Calculated properties

Measurements on ZnTe (cubic, F-43m) find a band gap of 2.28 eV (300 K, direct). When ZnTe in P6222 is calculated with PBE+D3(BJ), the calculated direct band gap is 0.585 eV.
When orthorhombic Cd4HgS5 in Imm2 (+3% biaxial strain in the (001) plane) is calculated with DFT (PBEsol), the calculated direct band gap is 0.511 eV.
We ran hybrid DFT (HSE06) on trigonal Sc3C2Br in P-3m1 and found that its calculated direct band gap is 1.378 eV.
When tetragonal GeSiO4 in I-4 (-2% uniaxial strain along [100]) is calculated with DFT (PBEsol), the calculated direct band gap is 4.673 eV.